We ran r2SCAN meta-GGA on half-Heusler MnAuSb and found that its d ln μ/d ln V of the magnetic moment μ is 0.23 and its bulk modulus is 86.9 GPa. When ScTa3Mn8 [Cm] is calculated with r2SCAN meta-GGA, the d ln μ/d ln V of the magnetic moment μ is 1.97 and the bulk modulus is 93.3 GPa. When CrRhPdPt [P4mm] is calculated with r2SCAN meta-GGA, the d ln μ/d ln V of the magnetic moment μ is 1.33 and the bulk modulus is 210 GPa. When orthorhombic La₃Co₂Ga₂ [Immm, orthorhombic] is calculated with r2SCAN meta-GGA, the d ln μ/d ln V of the magnetic moment μ is 1.96 and the bulk modulus is 56.9 GPa. When hexagonal Sc₆CoSn₂ [P-62m, hexagonal] is calculated with r2SCAN meta-GGA, the d ln μ/d ln V of the magnetic moment μ is 0.79 and the bulk modulus is 76.1 GPa. When Zr3FeN [Cmcm] is calculated with r2SCAN meta-GGA, the d ln μ/d ln V of the magnetic moment μ is 2.79 and the bulk modulus is 139 GPa. When tetragonal Co₅InAl₄ [P4/mmm, tetragonal] is calculated with r2SCAN meta-GGA, the d ln μ/d ln V of the magnetic moment μ is 4.51 and the bulk modulus is 157 GPa. When Zr4Zn [I4/m] is calculated with r2SCAN meta-GGA, the d ln μ/d ln V of the magnetic moment μ is 3.29 and the bulk modulus is 91.2 GPa.